Calculated properties

## magnesium cadmium hydride (Mg2CdH6) (Fm-3m)
DFT-LDA results
cell volume per atom: 8.7 A^3/atom